Simulation summary

double perovskite Y2NiRuO6
functional: r2SCAN+U shifted to the HSE06 gap
static index of refraction (electronic only): 2.32
electronic contribution to the dielectric constant: 5.39
index of refraction at 589 nm: 2.60
birefringence Δn at long wavelengths: 0.086
birefringence (λ = 589 nm): 0.713
photon energy at which the direct absorption coefficient reaches 1 μm⁻¹: 1.94 eV